crystal; system; theory; remark; result
rutile GeO2 (P42/mnm) with Ce at 4.17% of the Ge positions and a dopant density of 1.5 × 10²¹ /cm³; periodic array of neutral dopants, undoped r2SCAN lattice, site symmetry mmm, no SOC; r2SCAN; "not checked against measurements; another form is close in energy, and other methods may prefer it"; "calculated in-gap impurity band centroid above the valence band edge 2.57 eV; calculated onset of the in-gap impurity band (VBM set to zero) 2.57 eV; calculated upper edge of the dopant-induced band in the gap with respect to the valence-band maximum 2.57 eV; occupancy of the in-gap impurity band 0.0 %; projection of the in-gap impurity band onto the Ce atom 99 %; weight of the in-gap impurity band on the neighbors of Ce 0.0 %"
substitutional Si_(1−x)Se_x (Fd-3m, x = 3.12%, [Se] = 1.5×10²¹ cm⁻³); periodic dopants in the neutral charge state, lattice vectors of the r2SCAN-relaxed undoped host, spin-orbit effects omitted; LAK on r²SCAN geometries; "not checked against measurements; its carriers are neither clearly free nor bound"; "calculated in-gap impurity band centroid above the valence band edge 1.19 eV; calculated onset of the in-gap impurity band (VBM set to zero) 0.65 eV; calculated upper edge of the dopant-induced band in the gap with respect to the valence-band maximum 1.41 eV; occupancy of the in-gap impurity band 97 %; projection of the in-gap impurity band onto the Se atom 15 %; weight of the in-gap impurity band on the neighbors of Se 39 %"
As-doped ZnO (P63mc, 6.25% of Zn sites substituted, 2.6×10²¹ cm⁻³); neutral dopant superlattice, lattice fixed at the undoped r2SCAN value, Cs site, without SOC; HSE06 on r²SCAN geometries; not checked against measurements; "calculated in-gap impurity band centroid above the valence band edge 0.06 eV; calculated onset of the in-gap impurity band (VBM set to zero) -0.01 eV; calculated upper edge of the dopant-induced band in the gap with respect to the valence-band maximum 0.11 eV; occupancy of the in-gap impurity band 100 %; projection of the in-gap impurity band onto the As atom 16 %; weight of the in-gap impurity band on the neighbors of As 53 %"
MgZnO2, Pmc2₁ phase, with 12.5% of Zn replaced by Zr (2.6 × 10^21 cm^-3); ordered-alloy model without spin-orbit coupling, periodic arrangement of neutral dopant atoms, undoped bulk r2SCAN cell dimensions; LAK on r²SCAN geometries; "not checked against measurements; the host is distorted throughout the cell; the valence band edge is ill-defined"; "calculated in-gap impurity band centroid above the valence band edge 1.89 eV; calculated onset of the in-gap impurity band (VBM set to zero) 1.38 eV; calculated upper edge of the dopant-induced band in the gap with respect to the valence-band maximum 2.09 eV; occupancy of the in-gap impurity band 100 %; projection of the in-gap impurity band onto the Zr atom 2 %; weight of the in-gap impurity band on the neighbors of Zr 2 %"